Computed values

Q: What does PBEsol give for the (110) facet of CoCuRu2 [No. 47] (film 4.2 angstroms in thickness) (remark: doubtful)?
A: The mean distance to the nearest neighbour is 2.436 Å, the distance between the film's outermost nuclei is 2.257 Å and the shortest distance between two atoms is 2.353 Å.

Q: What does LAK give for O substituting for N in B2NAs [C2/m] (under +3% of biaxial strain in the (010) plane (on the ordered crystal's own axes), 25% O) (remark: doubtful: the k-mesh, or the interpolation on it, may be too coarse)?
A: The density of states within about 0.4 eV of the Fermi level is 0.101 states/eV per atom.

Task: estimate the PBE result for BaCaZnN2 [Cmcm] (remark: doubtful).
Answer: mean electron mass 0.38 electron masses

Q: What does HSEsol give for Bi substituting for Te (site 6 of 6) in Mo2SeTe3 [P3m1] (1 in 18)?
A: The theoretical widest gap near the Fermi level is 0.406 eV, the theoretical gap between filled and empty levels is 0.000 eV and the largest spin moment on one atom is 0.168 μB.